{"compound": "Cu₄Ag₅", "space_group": "Fmm2", "system": "(100) surface, 7.8 Å film", "method": "HSE12", "remark": "doubtful: it includes the strain energy of another functional's geometry", "E_surf [J m-2]": 1.0}